Simulation summary

[ωB97X-D3(BJ)] gaseous InMe2⁺, singlet, cation of: dimethylindium: zero-point energy EZP = 1.965 eV
[ωB97X-D3(BJ)] gaseous Au(CO)⁺, singlet, cation of: carbonylgold: zero-point energy EZP = 0.207 eV
[ωB97X-D3(BJ)] gaseous NF3⁻, doublet, much stretched, anion of: nitrogen trifluoride: zero-point energy EZP = 0.189 eV
[ωB97X-D3(BJ)] gaseous IrF3⁺, doublet, cation of: iridium trifluoride (remark: a ground state's spin is unsure): zero-point energy EZP = 0.182 eV
[ωB97X-D3(BJ)] gaseous AlMe2⁺, singlet, cation of: dimethylaluminium: zero-point energy EZP = 1.943 eV
[ωB97X-D3(BJ)] gaseous RuCp2, name: bis(cyclopentadienyl)ruthenium: zero-point energy EZP = 4.667 eV
[ωB97X-D3(BJ)] gaseous SiH3F⁺, doublet, in loosely held pieces, cation of: fluorosilane: zero-point energy EZP = 0.653 eV, lowest harmonic vibrational frequency = 272 1/cm, harmonic wavenumber of the highest-frequency mode = 3961 1/cm
[ωB97X-D3(BJ)] gaseous B(vinyl)3⁺, doublet, cation of: trivinylborane: zero-point energy EZP = 3.563 eV
[ωB97X-D3(BJ)] gaseous HfBr(NMe2), name: bromo(dimethylamido)hafnium: zero-point energy EZP = 2.253 eV
[ωB97X-D3(BJ)] gaseous SiF4⁺, doublet, cation of: silicon tetrafluoride: zero-point energy EZP = 0.307 eV, lowest harmonic vibrational frequency = 192 1/cm, harmonic wavenumber of the highest-frequency mode = 1182 1/cm
[ωB97X-D3(BJ)] gaseous YCl2(NCO), name: dichloro(isocyanato)yttrium: zero-point energy EZP = 0.409 eV, lowest harmonic vibrational frequency = 22 1/cm, harmonic wavenumber of the highest-frequency mode = 2320 1/cm
[ωB97X-D3(BJ)] gaseous BH(OMe)⁺, singlet, cation of: hydrido(methoxo)boron: zero-point energy EZP = 1.474 eV, lowest harmonic vibrational frequency = 158 1/cm, harmonic wavenumber of the highest-frequency mode = 3246 1/cm
[ωB97X-D3(BJ)] gaseous IO2⁺, singlet, cation of: iodine dioxide: zero-point energy EZP = 0.113 eV
[ωB97X-D3(BJ)] gaseous [LiBr]2, name: lithium bromide dimer: zero-point energy EZP = 0.127 eV
[ωB97X-D3(BJ)] gaseous RuF2(CO)4⁻, doublet, in loosely held pieces, anion of: tetracarbonyldifluororuthenium: zero-point energy EZP = 0.928 eV
[ωB97X-D3(BJ)] gaseous SiCl3(OiPr)⁺, doublet, cation of: trichloro(isopropoxy)silane: zero-point energy EZP = 2.783 eV